Calculated properties

r2SCAN meta-GGA run on hexagonal TiWC2 (P6_3/mmc, no. 194) finished: elastic shear modulus = 233 GPa, Young modulus = 566 GPa